Calculated properties

thermal atomic layer deposition of rhodium on the Rh(111) surface from Rh(Me-amd)(CO)2 and (CH3)3CNH2, doses: 10 Pa for 2 s then 100 Pa for 10 s, with 5 s purges, Me-amd: N,N'-dimethylacetamidinate
functional: a mean-field microkinetic model on r2SCAN+rVV10//rev-vdW-DF2 (worse than guessing on published processes)
remark: this model missed its lab check; the model has no sink for the precursor's carbon, so any that stays limits growth; the slab's lower magnetic state isn't used; no growth of Rh, with solid C favoured; that may be false, as this functional puts deposition too far uphill; not yet steady
net Rh atom uptake per ALD cycle at 100 °C: 0.0067 atoms/nm²